First-principles data

F-43m GaP(110)/F-43m SiGe(110) interface by r2SCAN+rVV10 with dielectric-dependent hybrid r2SCAN band edges (remark: not checked against measurements) → ΔEv (film relative to the substrate) -0.87 eV, ΔEc (film relative to the substrate) 0.42 eV
amorphous Ta₀.₇P₀.₃O₂.₅/InGaSb₂ by r2SCAN (remark: a learned potential made the glass; this method failed its lab check) → density ρ of the insulating film 5.096 g/cm³, high-frequency dielectric constant of the insulator 3.186
P4/nmm NdOCl(001)/P-3m1 CaMg₂Bi₂(0001) junction by r2SCAN+rVV10 → work of interfacial separation 0.40 J/m2, shortest nearest-neighbor distance across the interface 2.57 angstrom, dipole-induced potential shift at the interface -0.53 eV
largely disordered BeTl in contact with amorphous Al₂O₃, with 7 interfacial O atoms per nm² by r2SCAN with HSE06 band edges (remark: a learned potential made the glass; doubtful) → Schottky barrier height for holes 4.119 eV
amorphous Zr0.9Al0.1O1.67N0.19 on GaN by r2SCAN with hybrid band edges (remark: a learned potential made the glass; this method failed a lab check: barrier for electrons) → ΔEc (insulator relative to the semiconductor) 1.103 eV
BaSnO₃/SrₓPb₁₋ₓSnO₃ (x = 0.5) heterostructure on a (001) PrScO₃ substrate by a dielectric-dependent hybrid+SOC (remark: this method failed a lab check: barrier for electrons) → ΔEc (second layer relative to the first layer) 0.862 eV
Ta₂Si/GaSb(110) by r2SCAN with HSE06 band edges (remark: this method failed its lab check) → Schottky barrier height for electrons 0.31 eV, Schottky barrier height for holes 0.23 eV
PbZrₓTi₁₋ₓO₃ (x = 0.25)/Ba₀.₅Ca₀.₅Hf₀.₇₅Ti₀.₂₅O₃ heterostructure on a (001) PbZr₀.₂₅Ti₀.₇₅O₃ substrate by a dielectric-dependent hybrid+SOC (remark: this method failed a lab check: barrier for electrons) → ΔEc (second layer relative to the first layer) 0.859 eV